DFT results

1. Mo₂Os₇C in No. 187: DFT-r2SCAN calculated density 18.95 g/cm3, energy relative to competing phases 82 meV atom⁻¹, cohesive energy (E_coh) 7.55 eV/atom, density of states at the Fermi level 0.56 per eV per atom
2. RbRh₂As₂ in No. 139: DFT-r2SCAN calculated density 6.48 g/cm3, energy relative to competing phases -132 meV atom⁻¹, cohesive energy (E_coh) 4.18 eV/atom, density of states at the Fermi level 0.30 per eV per atom
3. chromium nitride (CrN) in No. 187, NSP calculation: DFT-r2SCAN calculated density 6.92 g/cm3, cohesive energy (E_coh) 4.62 eV/atom, density of states at the Fermi level 0.724 per eV per atom; vs observed: CrN (NaCl type, Fm-3m): density 6.1 g/cm³ (X-ray density, X-ray powder diffraction), cohesive energy 5.14 eV per atom
4. Na₂Hg₇ in No. 166: DFT-r2SCAN calculated density 10.76 g/cm3, energy relative to competing phases 15 meV atom⁻¹, cohesive energy (E_coh) 0.78 eV/atom, density of states at the Fermi level 0.36 per eV per atom
5. TlLaIn4I8 in I-4: r²SCAN+rVV10 calculated density 5.63 g/cm3, energy relative to competing phases 40 meV atom⁻¹, cohesive energy (E_coh) 2.93 eV/atom
6. Zn₁₃Sb₈As₂ in No. 5: DFT-r2SCAN calculated density 6.27 g/cm3, energy relative to competing phases 47 meV atom⁻¹, cohesive energy (E_coh) 2.02 eV/atom
7. Ru₂Ge in No. 62: DFT-r2SCAN calculated density 11.06 g/cm3, cohesive energy (E_coh) 5.57 eV/atom, density of states at the Fermi level 0.788 per eV per atom
8. Re2Os in R3m: vdW-DF-cx calculated density 21.62 g/cm3, energy relative to competing phases 53 meV atom⁻¹, density of states at the Fermi level 0.83 per eV per atom
9. Ba₆NiIn₂ in No. 14: DFT-r2SCAN calculated density 4.41 g/cm3, energy relative to competing phases 81 meV atom⁻¹, cohesive energy (E_coh) 2.64 eV/atom, density of states at the Fermi level 0.61 per eV per atom
10. La₂BiO₂ in No. 139: DFT-PBEsol calculated density 7.53 g/cm3, energy relative to competing phases -97 meV atom⁻¹, density of states at the Fermi level 0.16 per eV per atom
11. zirconium germanate (ZrGeO₄) in No. 141: DFT-r2SCAN calculated density 5.35 g/cm3, energy relative to competing phases 20 meV atom⁻¹, cohesive energy (E_coh) 6.27 eV/atom
12. Ag₄MoO₅ in No. 82: r²SCAN+U calculated density 6.04 g/cm3, energy relative to competing phases 33 meV atom⁻¹
13. LiMgAg₆ in No. 225: DFT-r2SCAN calculated density 8.27 g/cm3, energy relative to competing phases 7 meV atom⁻¹, cohesive energy (E_coh) 2.68 eV/atom, density of states at the Fermi level 0.31 per eV per atom
14. DyCu2Si2 in P4/nmm: DFT-r2SCAN calculated density 7.42 g/cm3, energy relative to competing phases 74 meV atom⁻¹, density of states at the Fermi level 0.33 per eV per atom
15. MgNb2O6 in P42/mnm: DFT-r2SCAN calculated density 4.96 g/cm3, energy relative to competing phases 36 meV atom⁻¹, cohesive energy (E_coh) 6.45 eV/atom; vs observed: MgNb2O6 (columbite, Pbcn): density 5.04 g/cm³
16. NaCa₂Ga₂N₂F in No. 129: DFT-r2SCAN calculated density 3.96 g/cm3, energy relative to competing phases 29 meV atom⁻¹, cohesive energy (E_coh) 4.03 eV/atom, density of states at the Fermi level 0.10 per eV per atom
17. KBa₂InTe₃ in No. 160: r²SCAN+rVV10 calculated density 4.60 g/cm3, energy relative to competing phases 113 meV atom⁻¹, cohesive energy (E_coh) 3.67 eV/atom
18. Sr₄Ta₃VO₁₂ in No. 148: DFT-r2SCAN calculated density 7.33 g/cm3, energy relative to competing phases 18 meV atom⁻¹, cohesive energy (E_coh) 6.69 eV/atom, density of states at the Fermi level 0.11 per eV per atom
19. NaSnS₂ in No. 227: DFT-PBEsol calculated density 3.98 g/cm3, energy relative to competing phases 70 meV atom⁻¹, density of states at the Fermi level 0.56 per eV per atom
20. Zn₉Ga₄Te₁₁ in No. 8: DFT-r2SCAN calculated density 5.50 g/cm3, energy relative to competing phases 26 meV atom⁻¹, cohesive energy (E_coh) 2.54 eV/atom
21. PmCu₂BS₄ in No. 40: DFT-r2SCAN calculated density 5.04 g/cm3, energy relative to competing phases 37 meV atom⁻¹
22. 2H-tin disulfide in No. 164: vdW-DF-cx calculated density 4.45 g/cm3, energy relative to competing phases -48 meV atom⁻¹; vs observed: density 4.5 g/cm³ (berndtite, synthetic)
23. K₇Th₆F₃₁ in No. 146: DFT-r2SCAN calculated density 5.26 g/cm3, energy relative to competing phases -5 meV atom⁻¹, cohesive energy (E_coh) 5.64 eV/atom
24. LiMg₄Pd₄GeSb₃ in No. 160: r²SCAN+rVV10 calculated density 6.55 g/cm3, energy relative to competing phases 36 meV atom⁻¹, cohesive energy (E_coh) 3.62 eV/atom, density of states at the Fermi level 0.35 per eV per atom